porous OSG (SiCOH) with CH3/Si = 2/3 (Si27C18O45H54 cell), reaction Si-CH3 + H2S → Si-SH + CH4 of one molecule with one Si-CH3 bond, at one 1.84 Å bond picked as typical, with the attacked Si bonded to O at 1.62, O at 1.62, O at 1.64 and C at 1.84 Å, and the leaving C to H at 1.09, H at 1.09, H at 1.09 and Si at 1.84 Å at angles of 111°, 111° and 111° to the bond, before the molecule comes
functional: r²SCAN+rVV10
remark: the glass is a bond-switching model
QTAIM charge of the attacked Si center: 3.16 e
q_Bader(leaving C): -0.76 e

amorphous-phase Hf2Si2O5N2, reaction Si-O + NH3 → Si-NH2 + H-O of one molecule with one Si-O bond, at one 1.61 Å bond picked for a low product, with the attacked Si bonded to 3 O and 1 N, and the leaving O to 1 Si and 1 Hf at an angle of 97° to the bond, in the product
functional: r²SCAN+rVV10
remark: a learned potential made the glass; other bonds change too
QTAIM charge of the attacked Si center: 3.17 e
q_Bader(leaving O): -1.31 e
Bader charge on the N atom of the molecule: -1.69 e
QTAIM charge of the transferred H atom: 0.63 e